{"compound": "hydroxylated α-cristobalite SiO2(101) (single silanols, 4.9 OH/nm²)", "system": "reaction Al-O-H* + TiCl4 → Al-O-TiCl3* + HCl (next cycle's ligand exchange; following O-H* + AlMe3 → O-AlMe2* + CH4 and then O-AlMe2* + H2O → O-AlMe(OH)* + CH4 and then O-AlMe(OH)* + H2O → O-Al(OH)2* + CH4; the grafted Al is bonded to one O and one OH of the surface), periodic cell with a 1.63 nm² cross section", "method": "rev-vdW-DF2//r²SCAN+rVV10", "remark": "r2SCAN+rVV10 missed its lab check on barriers; the starting surface has a lower form", "ΔE‡ relative to the adsorbed reactants [eV]": 0.63, "ΔE‡ relative to separated reactants [eV]": -0.34, "reverse barrier height measured from the adsorbed product state [eV]": 0.35, "effective barrier with desorption included (largest climb from any state to a later one along the reaction path) [eV]": 0.63}